r2SCAN, for the best-conducting or the mean polarisation predicts that C1 Cl2 Nb1 Ti1 (#156) (wavelength: 633, thickness: 10) has an energy of the lowest plasmon for the best-conducting or the mean polarisation of 22.76 eV.